DFT results

CaPd7 [Fm-3m] / DFT (r2SCAN) / shear modulus: 41 GPa / Young's modulus: 112 GPa
Ni5O4(AsO4)2 [C2/m] / DFT (r2SCAN) / shear modulus: 63 GPa / Young's modulus: 161 GPa
Y12Ni6Bi [Im-3] / DFT (r2SCAN) / shear modulus: 28 GPa / Young's modulus: 73 GPa
ilmenite TiSnO3 / DFT (r2SCAN) / shear modulus: 24 GPa / Young's modulus: 57 GPa